First-principles data

IrSi2 in P4/mmm | r2SCAN+rVV10 | enthalpy of formation -0.15 eV per atom
HfBe2 in #191 | DFT (r2SCAN) | net spin moment 0.00 μB/atom
B2 TaW, spin-orbit: if heavy | Ziman's formula (on r2SCAN's electron-phonon coupling, with PBEsol's spin-orbit correction) | temperature coefficient of the phonon-limited resistivity at 300 K (r2SCAN, with any spin-orbit correction) 0.362 % per K
V2GaN MAX phase | DFT (r2SCAN) | maximum atomic magnetic moment μ_max 1.09 Bohr magnetons | μ_0M_s 0.00 T | absolute spin polarisation at the Fermi level 0.00 % | magnetic energy difference ΔE = E_other − EFM (lowest-energy other order) -71 meV per magnetic atom
silicon carbide in #136 | hybrid DFT (HSE06) | net spin moment 0.00 μB/atom
LiBa2Zr(PO4)3 in #173 | DFT (r2SCAN) | volume 14.4 Å³/atom
LaDyTi2O5S2 in #107 | DFT (r2SCAN) | ion-clamped dielectric constant 6.22 | lowest Γ-point optical vibrational wavenumber 61 cm-1 | highest zone-centre vibrational frequency including the LO shift 1025 cm-1
WSb2O6 in Pmn21 | r2SCAN, at 0 K, by one route | Ps 101.2 μC/cm2
chalcopyrite BeSiAs2, carriers: holes | PBEsol, with the gap widened to HSE06's | high-frequency dielectric constant with the band gap corrected to the HSE06 value 9.5 | static dielectric constant ε0 with a scissor correction to the HSE06 gap 10.5
Rb3TlNd4Te8 in #166, temperature: 300 | Boltzmann equation in r2SCAN+rVV10 | mean κ_lat at T = 300 K obtained by solving the phonon Boltzmann equation with r2SCAN force constants 1.03 W/(m·K) | κ_lat along the lowest-conductivity axis (T = 300 K, BTE, r²SCAN) 0.90 W/(m·K) | ratio of largest to smallest principal lattice thermal conductivity at 300 K from the phonon Boltzmann equation at the r²SCAN level 1.21 | mean relative phonon linewidth at 300 K (dispersion-corrected r2SCAN) 2.6 %
KNiO2 in #12, temperature: 300, mass of: K, mass: 156.0 | Boltzmann equation in the hybrid HSE06, with K's mass set to 156 (remark: without scattering by spins) | average lattice thermal conductivity at 300 K from the Boltzmann transport equation (HSE06, mass of one element changed) 6.23 W/(m·K) | κL along the highest-κL direction with one element's mass modified (BTE, HSE06, 300 K) 15.57 W/(m·K) | smallest principal value of the HSE06 BTE lattice thermal conductivity tensor at 300 K with the mass of one element artificially altered 1.24 W/(m·K) | lattice thermal conductivity anisotropy ratio κ_max/κ_min at 300 K (BTE, HSE06, one element's mass changed) 12.58 | average κL without isotope scattering at 300 K (HSE06 BTE, one element's mass modified) 6.45 W/(m·K) | HSE06 phonon BTE thermal conductivity in the a direction at 300 K with a modified mass for one atomic species 1.89 W/(m·K)
Ge4TeO11 in #2 | hybrid DFT (HSE06) | calculated band gap 2.94 eV